Task: estimate the RPBE//rev-vdW-DF2 result for the decomposition of adsorbed Al(acac)(CH₃CH(CH₂)CH₃)2 to adsorbed Al(CH₃CH(CH₂)CH₃)2 and adsorbed acetylacetonate on the Al/Ni-terminated (110) surface of NiAl (acac: acetylacetonate) (remark: only an estimate, as no saddle converged).
Answer: energy of the transition state relative to the gas-phase reactant 2.21 eV

Task: estimate the RPBE//rev-vdW-DF2 result for SiH₃N(CH₃)₂* decomposition to N(CH₃)₂* + SiH₃* on an Si-terminated IrSi(011) slab with axes labelled so that b < a < c (remark: it probably has a faster way to split; only an estimate, as no saddle converged).
Answer: energy of the transition state relative to the gas-phase reactant -0.15 eV